DFT-PBE gives rhombohedral KNbS₃ (space group R3m) (+1.5% uniaxial strain along [0001]) a mean transverse strain of -0.321 %.
DFT-PBE predicts that trigonal ordered Sn₀.₅Ge₀.₂₅Si₀.₂₅ (space group P3m1) (+3% uniaxial strain along [0001]) has a mean transverse strain of -0.920 %.
PBE+D3(BJ) predicts that trigonal ordered WS₁.₇₅Te₀.₂₅ (space group P3m1) (+1.5% uniaxial strain along [11-20]) has a mean transverse strain of -0.255 %.
rev-vdW-DF2 gives trigonal ordered MoSTe₀.₅Se₀.₅ (space group P3m1) (+0.5% uniaxial strain along [11-20]) a mean transverse strain of -0.101 %.
DFT-PBE predicts that SnSi5C4Ge2 (space group P3m1) (-2.4% uniaxial strain along [1-100]) has a mean transverse strain of 0.555 %.
DFT-PBE predicts that trigonal ZrTi₂N₃ (space group P-3m1) (-1.5% uniaxial strain along [0001]) has a mean transverse strain of 0.454 %.
DFT-PBEsol gives rhombohedral ordered HgS₀.₂Se₀.₈ (space group R3m) (-2% uniaxial strain along [0001]) a mean transverse strain of 0.637 %.
DFT-PBEsol gives 10H-ZnS (+3% uniaxial strain along [11-20]) a mean transverse strain of -0.913 %.
DFT-r2SCAN gives trigonal YLuAl₂O₆ (space group P-3m1) (+1.2% uniaxial strain along [0001]) a mean transverse strain of -0.454 %.
rev-vdW-DF2 gives Nb2WMoS8 (space group P-6m2) (-0.5% uniaxial strain along [11-20]) a mean transverse strain of 0.098 %.
DFT-PBEsol gives rutile CrO₂ (space group P4₂/mnm) (+1.5% uniaxial strain along [001]) a mean transverse strain of -0.490 %.
DFT-PBEsol gives NiAs-type FeTe (-0.5% uniaxial strain along [0001]) (remark: doubtful) a mean transverse strain of 0.135 %.
DFT-r2SCAN gives trigonal Ga₃AlIn₂N₆ (space group P31m) (-1.5% uniaxial strain along [1-100]) a mean transverse strain of 0.393 %.
DFT-PBE gives tetragonal Fe₂RhNi (space group P4/mmm) (-0.75% uniaxial strain along [001]) a mean transverse strain of 0.267 %.
DFT-PBE predicts that CdZn3S4 (space group P3m1) (+1.6% uniaxial strain along [0001]) has a mean transverse strain of -0.419 %.
rev-vdW-DF2 predicts that trigonal ordered MoSe₀.₅Te₁.₅ (space group P3m1) (+1.5% uniaxial strain along [11-20]) has a mean transverse strain of -0.321 %.
DFT (LDA) gives rhombohedral HfZr₄CN₄ (space group R-3m) (+4.5% uniaxial strain along [0001]) a mean transverse strain of -1.204 %.
DFT-r2SCAN predicts that hexagonal TaVN₂ (space group P-6) (+1.5% uniaxial strain along [1-100]) has a mean transverse strain of -0.382 %.
DFT-PBE gives tetragonal perovskite BaTiO₃ (-4.5% uniaxial strain along [001]) a mean transverse strain of 1.019 %.
PBE+D3(BJ) gives 2H-WSe₂ (-1.6% uniaxial strain along [1-100]) a mean transverse strain of 0.272 %.
DFT-PBEsol predicts that HfZrN2 (space group P-6m2) (+1.6% uniaxial strain along [1-100]) has a mean transverse strain of -0.333 %.
DFT-PBE predicts that CsAgF₃ perovskite (space group I4/mcm) (+1.5% uniaxial strain along [110]) has a mean transverse strain of -0.897 %.
DFT-PBEsol predicts that HgZnTe2 (space group P3m1) (+1.5% uniaxial strain along [0001]) has a mean transverse strain of -0.407 %.
PBE+D3(BJ) predicts that tetragonal CuI (space group P4/nmm) (-2% uniaxial strain along [110]) has a mean transverse strain of 1.064 %.
DFT-PBEsol predicts that tetragonal MgAlCH (space group P4/mmm) (+0.75% uniaxial strain along [110]) has a mean transverse strain of -0.226 %.
PBE+D3(BJ) predicts that tetragonal Ca₃Ga₂O₅Cl₂ (space group I4/mmm) (-1% uniaxial strain along [110]) has a mean transverse strain of 0.315 %.
DFT-PBEsol gives trigonal Pd₃AuSn₂ (space group P-3m1) (+1% uniaxial strain along [1-100]) a mean transverse strain of -0.413 %.
DFT-PBE predicts that Sn2SeTe (space group R-3m) (+4.5% uniaxial strain along [1-100]) has a mean transverse strain of -1.322 %.
DFT-PBEsol predicts that tetragonal ordered Hf₀.₅Zr₀.₅O₂ (space group P-4m2) (+1.6% uniaxial strain along [001]) has a mean transverse strain of -0.170 %.
DFT-PBE predicts that hexagonal WSiC₂ (space group P6₃mc) (+1.5% uniaxial strain along [11-20]) has a mean transverse strain of -0.361 %.
DFT-PBEsol predicts that 2H-GaP (+1.5% uniaxial strain along [1-100]) has a mean transverse strain of -0.318 %.
DFT-PBE gives trigonal LaGdO₂S (space group P3m1) (+3% uniaxial strain along [11-20]) a mean transverse strain of -0.896 %.